Calculated properties

A (100)-oriented surface of Ni$_2$HfSi$_2$ (space group No. 139) (3.8 Å thick film) was studied in revPBE, where its E$_{surf}$ equals 2.07 J/m^2.
Within DFT (PBEsol), BeTe (space group F-43m) is found to have a unit cell dimension a of 5.607 Å, a ρ$_{calc}$ of 5.147 g/cm3, an average nearest-neighbor distance of 2.428 Å and a min. internuclear distance of 2.428 Å. In experiments on it, a = 5.626 Å (sphalerite, 298 K) and the density is 5.09 g/cm³.
RuCo$_3$ (space group No. 221) was studied in PET-OMat-S (machine-learned potential), where its heat of formation equals 0.17 eV atom⁻¹.
A (010)-oriented surface of Ti$_2$Hf (space group No. 12) (9.2 Å thick film) was studied in DFT (PBE), where its density of states within about 0.2 eV of the Fermi energy equals 1.194 states/eV per atom.
Within PET-OMat-S (machine-learned potential), Zn substituting for Ag (site 2 of 2) in Ag3In (space group Cmmm) (under +0.5% of biaxial strain in the (110) plane, 1 in 24) is found to have a substitution energy E$_{sub}$ of 0.15 eV.
A neutral As vacancy (next to 1 Al and 3 In) in In3GaAlAs5 (space group Cm) (30-atom cell) was studied in r2SCAN meta-GGA, where its mean outward relaxation of the nearest neighbours around the defect equals -0.299 Å and its max. displacement of host atoms equals 0.436 Å.
ZnMnSe$_2$ (space group No. 156) was studied in DFT (PBEsol), where its unit cell dimension a equals 4.042 Å, its length of lattice vector c equals 6.642 Å, its ρ$_{calc}$ equals 4.918 g/cm3, its average nearest-neighbor distance equals 2.462 Å and its min. internuclear distance equals 2.442 Å. Measurements on Zn0.5Mn0.5Se (alloy, wurtzite, P63mc) find a density of 4.7869 g/cm³ (X-ray density, X-ray diffraction).
Within DFT (PBE), SnPb$_4$Se$_5$ (space group No. 139) is found to have a theoretical energy gap between occupied and unoccupied states of 0.052 eV.